DFT results

We ran HSE06 on Li₂AlIrO₄ (lithium aluminum iridium oxide) (space group P2/m, No. 10) (-2% biaxial strain parallel to (100)) and found that its calculated band gap is 3.17 eV.
When Hf2ZrS3Te3 (space group P3m1) is calculated with r²SCAN+rVV10, the mean atomic volume is 26.4 Å3/atom.